{"compound": "InBi2", "space_group": "P6/mmm", "system": "+1.6% uniaxial strain along [1-100], other dimensions held", "method": "rev-vdW-DF2", "electronic density of states near the Fermi level (within about 0.2 eV) [states/eV per atom]": 0.527}
{"compound": "Rb2NaSmCl6", "space_group": "Fm-3m", "system": "on the lattice of Cs2NaSmCl6", "method": "r²SCAN", "electronic density of states near the Fermi level (within about 0.2 eV) [states/eV per atom]": 0.836, "spin polarization near the Fermi level [%]": 100, "largest single-site spin moment (m_max) [μ_B]": 4.978}
{"compound": "Y3Pt", "space_group": "Cmcm", "system": "at 6 GPa", "method": "r²SCAN", "electronic density of states near the Fermi level (within about 0.2 eV) [states/eV per atom]": 1.104}
{"compound": "Rb4PtAs2", "space_group": "R-3m", "system": "at 4.5 GPa", "method": "PBEsol", "electronic density of states near the Fermi level (within about 0.2 eV) [states/eV per atom]": 0.838}
{"compound": "WC-type NbN", "space_group": "P-6m2", "system": "+1.5% shear strain between [11-20] and [1-100]", "method": "LAK", "electronic density of states near the Fermi level (within about 0.2 eV) [states/eV per atom]": 0.057, "E(ε) − E(0) [meV/atom]": 1.452, "shear stress τ [GPa]": 2.760}
{"compound": "HfV2C2", "space_group": "Immm", "method": "MS-B86bl", "electronic density of states near the Fermi level (within about 0.2 eV) [states/eV per atom]": 0.338}
{"compound": "PdFeS₂", "space_group": "P6̄m2, #187", "method": "PBEsol", "electronic density of states near the Fermi level (within about 0.2 eV) [states/eV per atom]": 0.851, "mean Fermi velocity ⟨v_F⟩ [10⁵ m/s]": 2.499, "spin polarization near the Fermi level [%]": -25.13, "largest single-site spin moment (m_max) [μ_B]": 1.055, "magnetocrystalline anisotropy energy (positive for an easy axis) [meV/atom]": -0.066, "MAE density (easy axis if positive) [MJ/m³]": -0.717}
{"compound": "La4AsP2Se", "space_group": "P2/m", "method": "r²SCAN", "electronic density of states near the Fermi level (within about 0.2 eV) [states/eV per atom]": 0.273}
{"compound": "ScCu3P2", "space_group": "P-3m1", "method": "r²SCAN", "electronic density of states near the Fermi level (within about 0.2 eV) [states/eV per atom]": 0.081, "Hill-averaged shear modulus G_H [GPa]": 34.15, "VRH Young's modulus [GPa]": 93.95, "C11 [GPa]": 240.7, "C12 [GPa]": 117.6, "C13 [GPa]": 80.13}
{"compound": "Ir₃Mo", "space_group": "P6₃/mmc, #194", "method": "r²SCAN-L", "electronic density of states near the Fermi level (within about 0.2 eV) [states/eV per atom]": 0.644}
{"compound": "Pd₄Si", "space_group": "P4/nmm, #129", "system": "+1.2% shear strain between [100] and [001]", "method": "r²SCAN", "electronic density of states near the Fermi level (within about 0.2 eV) [states/eV per atom]": 0.366, "E(ε) − E(0) [meV/atom]": 0.355, "shear stress τ [GPa]": 0.618}
{"compound": "NiCo₃Ta₂Si₄", "space_group": "C222, #21", "system": "on the lattice of Hf2Co3NiSi4", "method": "WC", "electronic density of states near the Fermi level (within about 0.2 eV) [states/eV per atom]": 0.763}
{"compound": "ZnLaGe", "space_group": "P6₃/mmc, #194", "system": "on the lattice of CaZnGe", "method": "r²SCAN", "electronic density of states near the Fermi level (within about 0.2 eV) [states/eV per atom]": 0.757, "Hill-averaged shear modulus G_H [GPa]": 62.76, "VRH Young's modulus [GPa]": 155.5, "C11 [GPa]": 201.5, "C12 [GPa]": 48.37, "C13 [GPa]": 71.61}
{"compound": "NiPtIr₂", "space_group": "Cmcm, #63", "method": "WC", "remark": "doubtful: the average over energy may be far from the value at the Fermi level itself, and can even change the other way", "electronic density of states near the Fermi level (within about 0.2 eV) [states/eV per atom]": 1.384}
{"compound": "Cu₃Ni₄Co", "space_group": "Cmm2, #35", "method": "r²SCAN", "electronic density of states near the Fermi level (within about 0.2 eV) [states/eV per atom]": 0.957, "spin polarization near the Fermi level [%]": -68.02, "largest single-site spin moment (m_max) [μ_B]": 1.969}
{"compound": "La₄AsPTe₂", "space_group": "Pmm2, #25", "system": "-3% biaxial strain in the (001) plane, other dimensions held", "method": "EV93", "electronic density of states near the Fermi level (within about 0.2 eV) [states/eV per atom]": 0.357}